{"formula": "BaSiBr6", "sg": "Fm-3m", "xc": "PBEsol", "bulk modulus [GPa]": 20}